{"formula": "Mg2ZnO3", "sg": "I4/mmm, tetragonal", "xc": "an optimally tuned hybrid with spin-orbit coupling", "calculated energy band gap [eV]": 5.67}
{"formula": "TlCu2SiSe4", "sg": "I-42m", "xc": "r2SCAN+rVV10", "elastic shear modulus [GPa]": 14, "modulus of elasticity [GPa]": 37}
{"formula": "Ba2ZnAuScO3", "sg": "P4/nmm, tetragonal", "xc": "DFT (r2SCAN)", "mass density [g cm⁻³]": 6.92, "E_compound − E_competing phases [meV atom⁻¹]": -4, "cohesive energy (E_coh) [eV atom⁻¹]": 5.15, "DOS at the Fermi level [per eV per atom]": 0.10}
{"formula": "TiCo4Ni5", "sg": "Cmmm, orthorhombic", "xc": "DFT (r2SCAN)", "mass density [g cm⁻³]": 8.70, "cohesive energy (E_coh) [eV atom⁻¹]": 4.83, "DOS at the Fermi level [per eV per atom]": 0.748}
{"formula": "NaTaWO6", "sg": "C2/c", "xc": "hybrid DFT (HSE06)", "atomic volume [Å³/atom]": 13.3}
{"formula": "ThTcGaH2", "sg": "Cmcm, orthorhombic", "case": "(001) slab", "xc": "DFT (r2SCAN)", "work function [eV]": 2.56}
{"formula": "K2Nd18Te21", "sg": "P-3, trigonal", "xc": "r2SCAN+rVV10", "mass density [g cm⁻³]": 6.60, "E_compound − E_competing phases [meV atom⁻¹]": 6, "DOS at the Fermi level [per eV per atom]": 0.45}
{"formula": "aluminum orthotantalate", "sg": "I41md, tetragonal", "case": "(110) slab", "xc": "DFT (r2SCAN)", "surface energy γ [J/m²]": 1.32}
{"formula": "Y3NbO7", "sg": "C2221, orthorhombic", "xc": "hybrid DFT (HSE06)", "E_form [eV atom⁻¹]": -3.49}
{"formula": "Li2Ge3Te2O13", "sg": "P-3", "xc": "DFT (r2SCAN)", "calculated energy band gap [eV]": 2.67}
{"formula": "MgAs2O6", "sg": "P-31m, trigonal", "xc": "hybrid DFT (HSE06)", "calculated energy band gap [eV]": 5.47}
{"formula": "Sc3CrC3", "sg": "Cmcm, orthorhombic", "xc": "DFT (r2SCAN)", "mass density [g cm⁻³]": 3.95, "E_compound − E_competing phases [meV atom⁻¹]": 20, "cohesive energy (E_coh) [eV atom⁻¹]": 6.01, "DOS at the Fermi level [per eV per atom]": 0.34}